Calculated properties

Within Boltzmann equation in r²SCAN, monoclinic Mg<sub>5</sub>SnO<sub>10</sub>B<sub>2</sub> (space group P2/m, no. 10) (temperature: 300) is found to have a mean relative phonon linewidth at 300 K (r2SCAN) of 1.3 % and a coherence fraction κ<sub>C</sub>/(κ<sub>P</sub> + κ<sub>C</sub>) at 300 K from r2SCAN BTE calculations of 4.00 %.
Sr2PbZr3O9 (space group Pnma) (temperature: 300) was studied in Boltzmann equation in r²SCAN, where its mean relative phonon linewidth at 300 K (r2SCAN) equals 3.8 % and its relative coherence contribution to the lattice thermal conductivity at 300 K (r2SCAN) equals 36 %.